## LaYNb4Ru6 (I4/mmm, tetragonal)
LDA (VWN) results
remark: doubtful: it includes the strain energy of another functional's geometry
enthalpy of mixing ΔH_mix from the P4/mmm end members YNb2Ru3 and LaNb2Ru3: 16.48 meV per atom